Simulation summary

[r²SCAN] strontium scandium oxide (Sr2ScO3) [P4/nmm, no. 129]: compression modulus = 67 GPa